First-principles data

DFT (r2SCAN) run on orthorhombic Y2ScNi (Pnma) finished: ε′(633 nm) = 0.05, imaginary part of the dielectric constant at a wavelength of 633 nm = 17
DFT (r2SCAN) run on Sr2Cu6Sb5 (I4/mmm) finished: ε′(633 nm) = 8.0, imaginary part of the dielectric constant at a wavelength of 633 nm = 20
DFT (r2SCAN) run on Nb6CoAl (Pm-3) finished: ε′(633 nm) = -11, imaginary part of the dielectric constant at a wavelength of 633 nm = 33
DFT (r2SCAN) run on orthorhombic Ti5RhIr6 (Immm) finished: ε′(633 nm) = 15, imaginary part of the dielectric constant at a wavelength of 633 nm = 31
DFT (r2SCAN) run on tetragonal CoPd6Au (P4/mmm) finished: ε′(633 nm) = -14, imaginary part of the dielectric constant at a wavelength of 633 nm = 20
DFT (r2SCAN) run on orthorhombic Sr5Rh14B10 (Fmmm) finished: ε′(633 nm) = 2.0, imaginary part of the dielectric constant at a wavelength of 633 nm = 17
DFT (r2SCAN) run on orthorhombic V2Rh5Ir (Amm2) finished: ε′(633 nm) = 4.1, imaginary part of the dielectric constant at a wavelength of 633 nm = 69
DFT (r2SCAN) run on VWMo (Amm2) finished: ε′(633 nm) = -1.3, imaginary part of the dielectric constant at a wavelength of 633 nm = 26
DFT (r2SCAN) run on SrMg2ZnIn (I4mm) finished: ε′(633 nm) = -12, imaginary part of the dielectric constant at a wavelength of 633 nm = 15
DFT (r2SCAN) run on orthorhombic ScRuPdAl (Pmmm) finished: ε′(633 nm) = 3.4, imaginary part of the dielectric constant at a wavelength of 633 nm = 21
DFT (r2SCAN) run on NbV3Ru2 (Cmmm) finished: ε′(633 nm) = -0.97, imaginary part of the dielectric constant at a wavelength of 633 nm = 39
DFT (r2SCAN) run on hexagonal SrAgSi (P-6m2) finished: ε′(633 nm) = -4.4, imaginary part of the dielectric constant at a wavelength of 633 nm = 15